Simulation summary

Formula & Space group & System & Method & Remark & Result \\
\hline
titanium aluminum nitride (Ti2AlN) & P6_3/mmc & Cd_i defect & optB86b-vdW on r²SCAN geometries & not checked against measurements; it pushes an atom of Al off its site & E_sol(Cd) vs. bulk Cd 2.96 eV \\
diamond cubic Si & Fd-3m & Ge on Si's site next to N on Si's site, net spin 1 μB at charge 0 and 0 μB at charge -1 & HSE06 & such values missed their lab check & lattice relaxation energy in charge state 0, starting from the relaxed structure of charge state -1 0.32 eV; dimensionless Huang–Rhys coupling constant S for the defect relaxing in charge state 0 from its charge -1 geometry 19; effective phonon energy ħΩ in charge state 0, along the 0/-1 configuration coordinate 17 meV; lattice relaxation energy in charge state -1, starting from the relaxed structure of charge state 0 0.23 eV; dimensionless Huang–Rhys coupling constant S for the defect relaxing in charge state -1 from its charge 0 geometry 14; effective phonon energy ħΩ in charge state -1, along the 0/-1 configuration coordinate 16 meV \\